Computed values

* 3C-SiC in F-43m, B on C's site next to B on Si's site, in its lowest form at each charge: r2SCAN meta-GGA (remark: not checked against measurements) acceptor level (0/−) above E_v 1.08 eV, pressure dependence of the (0/-1) level above E_V, d(E_T − E_V)/dP -7 meV/GPa, pressure coefficient of E_C − ε(0/-1) 4 meV/GPa
* β-Si3N4 in P63/m, Ge on Si's site next to a vacancy of N, on the N site with 3 Si neighbours at a mean 1.74 Å, net spin 1 μB at charge -2 and 0 μB at charge -3, in a metastable form at charge -3: DD-r2SCAN triple acceptor level (2−/3−) above E_v 5.54 eV, triple acceptor level (2−/3−) below E_c 1.41 eV